Simulation summary

With r2SCAN, we obtain for Sc5Mg2Ni2Au (P4/mbm) a density of states at the Fermi level with spin-orbit coupling of 0.65 per eV per atom. With r2SCAN shifted to the HSE06 gap, we obtain for NaAgBe2Cl6 (C2/c) a RI at 589 nm (32° from the c axis) of 1.73, an index of refraction for b-polarized light (589 nm) of 1.74 and a 589 nm refractive index along an indicatrix axis inclined at 44° to a of 1.75. With r2SCAN+rVV10, we obtain for BaSrCaBr6 (P-31c) an atomic volume of 37.6 A^3/atom. With r2SCAN, we obtain for inverse spinel MgGa2O4 (Imma) an average volume of magnesium atoms by Bader partitioning of 4.3 Å³, an average volume of gallium atoms by Bader partitioning of 7.8 Å³ and an average volume of oxygen atoms by Bader partitioning of 12.7 Å³.